compound; symmetry; functional; remark; result
Sr2Pt4Ge3P; #115; r²SCAN; -; "unscreened Drude ħω_p 4.57 eV; minimum principal-axis bare plasma energy ħω_p,min 1.96 eV; lowest plasmon energy 15.34 eV; localized surface plasmon resonance quality factor −ε1/ε2 at 633 nm 0.58; percentage of solar radiation absorbed by an opaque slab 39 %; T_lum (film thickness 10 nm) 38 %"
Sr3AgAl4 intermetallic; #59; r²SCAN; -; "ε2^inter(3 eV) 12; ε2^inter(5 eV) 3.8"
thallium samarium selenide (TlSmSe2); #166; GW (G₀W₀@r2SCAN); 4f levels left out; calculated energy gap 2.27 eV
double perovskite Cs2KTbCl6; -; r2SCAN+rVV10; -; "single-crystal elastic constant C11 52.4 GPa; single-crystal elastic constant C12 5.4 GPa; single-crystal elastic constant C44 4.5 GPa"
magnesium hafnium sulfide (MgHf4S8); #12; r²SCAN; -; calculated band gap in the presence of spin-orbit coupling 0.00 eV
B2 CoSi; -; r²SCAN; -; "optical absorption per unit volume of a small spherical particle in water between 400 and 700 nm 13 μm²/μm³; optical absorption per unit volume of a small spherical particle in water between 700 and 1350 nm 5.7 μm²/μm³"
C17H11MnN5S2; #15; r2SCAN+rVV10; -; mean atomic volume 11.6 A^3/atom
Ti5Nb3; Pmm2; r²SCAN; metallic, and in good metals electrons carry most of the heat; "bulk/shear modulus ratio 3.85; longitudinal wave speed cL 5.17 km s⁻¹; shear sound velocity 2.27 km s⁻¹; mean acoustic wave velocity 2.57 km s⁻¹; TD 293 K; minimum phonon thermal conductivity 0.80 W/mK"